{"compound": "aqueous reaction in which ethaneperoxoic acid oxidizes GeF3-H at its Ge–H bond", "system": "stepwise oxidative pathway, 1 M etchant, 3 added explicit waters", "method": "r2SCAN-D4/SMD//B3LYP-D4", "remark": "this method missed its lab check", "Gibbs free energy of the reactant complex relative to the separated reactants at 25 °C [kJ/mol]": 33.3, "ΔG of the first intermediate (adduct) vs. separated reactants at 25 °C [kJ/mol]": -3.6, "Gibbs energy at 25 °C of the second transition state, where the germanium–oxygen bond forms, referenced to infinitely separated reactants [kJ/mol]": 16.8, "Gibbs free energy change from the separated reactants to the second intermediate, an adduct, at 25 °C [kJ/mol]": 2.7, "Gibbs energy of the third transition state relative to the separated reactants (Ge-O forms, H-O forms, Ge-H breaks, O-O breaks and 2 H transfers, 25 °C) [kJ/mol]": 47.9, "relative Gibbs energy of the post-reaction complex (25 °C, separated reactants as zero) [kJ/mol]": -396.6}
{"compound": "trinickel silicide (Ni3Si)", "space_group": "Pm-3m, #221", "system": "vacancy on the nickel sublattice (VNi)", "method": "PBEsol + transition-state theory with r2SCAN vibrations", "remark": "the same calculation in r2SCAN missed its lab check on diffusion in compounds", "base-10 logarithm of the defect diffusivity in cm²/s at 300 °C": -11.4}
{"compound": "monoclinic hafnia", "system": "complex of hafnium-site silicon and oxygen-site nitrogen (SiHf–NO), charge 0, spin 1/2, on the O site with 4 Hf at a mean 2.20 Å, about C1 symmetry, nucleus: Hf with 6 O at 2.01 to 2.30 Å and 1 N at 2.38 Å, 2.38 Å from the atom with the most spin", "method": "DD-PBE0 on HSE06 geometries", "remark": "this charge is never the stable one; the isotropic part lacks core polarization", "¹⁷⁷Hf Fermi contact hyperfine interaction [MHz]": -3.51, "¹⁷⁷Hf dipolar HFC A_dip (A∥ = A_iso + 2A_dip) [MHz]": 1.03}
{"compound": "niobium–antimony neutral-atom pair in isolation", "system": "lowest-energy spin-unrestricted solution found", "method": "scalar-relativistic MP2", "remark": "unlike r2SCAN's", "Nα − Nβ at R = 2.4 Å": 0.00}
{"compound": "Ru(0001) with one hcp-bound O atom per four top-layer Ru atoms (2×2 periodicity)", "system": "Si atom (bonded to N and 3 C) of intact adsorbed trimethyl(pyrrolidino)silane, 0.99 nm⁻² coverage", "method": "r2SCAN ΔSCF on r2SCAN+rVV10 geometries", "remark": "its lab check passed, but had no case like this; the hole is probably overscreened in this small cell", "BE(Si 2p3/2) relative to the Fermi edge with single-line experimental calibration [eV]": 100.52}
{"compound": "aqueous cleavage of the Si-O bond of Si(OH)3-OCH3 (a cluster model of deposited SiO2) by HF with H3O⁺", "system": "reactants plus 3 explicit H2O, preformed etchant complex conc. 1 M, associative mechanism", "method": "ωB97M-V/SMD//B3LYP-D4", "remark": "this method missed its lab check", "electronic energy of the pre-reaction complex with respect to the separated reactants [kJ/mol]": -46.5, "relative electronic energy of TS1 (Si–F formation and 3 H transfers, separated reactants taken as zero) [kJ/mol]": -14.2, "adduct-intermediate electronic energy measured from the reactants at infinite separation [kJ/mol]": -72.0, "electronic energy of the second saddle point (Si-O breaking) relative to the separated-reactant asymptote [kJ/mol]": -54.3, "electronic energy of the product complex relative to the isolated reactants [kJ/mol]": -87.4}
{"compound": "gaseous La(OMe)2⁻", "system": "anion of: dimethoxolanthanum", "method": "ωB97M-V//ωB97X-D3(BJ)", "multiplicity of the electronic ground state": 1}
{"compound": "a-In–Ga–Zn–O with cation ratio In:Ga:Zn = 10:1:1", "system": "In atom (neighbours O at 2.04, 2.07, 2.11 and 2.14 Å; nearest metal Ga at 3.26 Å; 2.46 Å from the defect) at an O vacancy (charge +1; the missing O was bonded to 3 In and 1 Ga; nearest metals Ga at 1.9 Å, In at 2.3 Å, In at 2.5 Å, In at 2.8 Å and In at 3.5 Å)", "method": "r²SCAN", "remark": "not checked against measurements; a learned potential made the glass; this method's Ga and In couplings were 30 to 70% too small in two measured radicals; the isotropic part lacks core polarization; this form is never the stable one in HSE06", "¹¹⁵In isotropic hyperfine coupling constant [MHz]": 138, "¹¹⁵In A-tensor principal value (smallest by absolute value) [MHz]": 127, "intermediate-magnitude principal value of the ¹¹⁵In hyperfine tensor [MHz]": 129, "strongest principal hyperfine coupling to the indium-115 nucleus [MHz]": 157}
{"compound": "zinc-blende gallium arsenide", "system": "complex of an interstitial hydrogen atom and gallium-site tin (H_{i}–Sn_{Ga}), charge 0, C3v symmetry, local vibrational mode: the 2nd highest of 2, a bend or wag of H across its bond to Sn, 2-fold degenerate", "method": "r²SCAN", "fraction of the mode's kinetic energy localized on the defect's H atom": 0.99}
{"compound": "monoclinic P21/c HfO2 with 3.12% cation-site Ba doping and 1.56% of O sites vacant for charge compensation", "system": "coherent with the (111) plane of the polar phase at +2% biaxial strain, in its own most stable orientation, one SQS supercell (Hf31BaO63)", "method": "r2SCAN+rVV10", "effective coordination number of Ba": 6.3, "average bond distance of Ba to its bonded neighbors [Å]": 2.573, "effective coordination number of Hf": 6.6, "average bond distance of Hf to its bonded neighbors [Å]": 2.122, "effective coordination number of O": 3.3, "average bond distance of O to its bonded neighbors [Å]": 2.120}
{"compound": "β-silicon nitride", "system": "silicon-site calcium (CaSi), defects of charge -2, no scattering by free electrons or holes, mean over crystal directions", "method": "HSE06 (partly with r2SCAN force constants) + T-matrix and Boltzmann transport", "remark": "the same calculation in r2SCAN missed its lab check on dopants that give free carriers; the defect's scattering is probably a little low; rough, as it's largely extrapolated to long waves; this method makes the pure crystal's conductivity far too high", "κph (T = 300 K, n_def = 1 × 10²¹ cm⁻³) [W/m-K]": 18.5}
{"compound": "zinc-blende InP", "space_group": "F-43m", "system": "La on In's site", "method": "r2SCAN+rVV10", "remark": "this charge state isn't settled", "La–P nearest-neighbour bond length for charge 0 [Å]": 2.77, "off-center displacement of La (charge state 0) [Å]": 0.42}
{"compound": "Σ21 (541)[-111] symmetric tilt grain boundary in diamond-cubic Si", "method": "GGA-PBEsol", "remark": "not checked against measurements; may depend on the cell's size", "interfacial work of separation [J/m^2]": 2.64}
{"compound": "Ta_6 on monolayer h-BN", "system": "before reaction with the surface", "method": "GGA-PBEsol", "remark": "the same calculation in r2SCAN+rVV10 missed its lab check", "energy of the heaped or upright form less the flat-lying form [eV]": -1.93}
{"compound": "platinum (Pt)", "space_group": "Fm-3m, #225", "system": "cleavage on the (100) plane, split where the atomic layer spacing is 1.97 Å", "method": "r2SCAN+rVV10 on r2SCAN geometries", "remark": "not checked against measurements", "work of cleavage into two relaxed (1×1) surfaces [J/m^2]": 4.95, "ideal work of separation W_sep to create two unrelaxed surfaces [J/m^2]": 5.02, "σ_max of the rigid traction–separation curve (estimated at the r²SCAN peak position) [GPa]": 32.5}
{"compound": "amorphous In-Ga-Zn oxide (In:Ga:Zn = 1:2:1)", "system": "H atom (of a hydroxyl; nearest O at 0.978 and 2.04 Å; its O has Ga at 2.07 Å (which has 5 O), In at 2.23 Å (6 O), In at 2.25 Å (5 O)) at interstitial H (charge +1; as a hydroxyl; nearest metals Ga at 2.5 Å, In at 2.7 Å, Zn at 2.7 Å, In at 2.9 Å and Ga at 2.9 Å)", "method": "LAK on r2SCAN geometries", "remark": "such values missed their lab check, which had only other elements; a learned potential made the glass", "²H QCC (C_Q) [MHz]": 0.256, "asymmetry ηQ of the quadrupole coupling tensor": 0.05}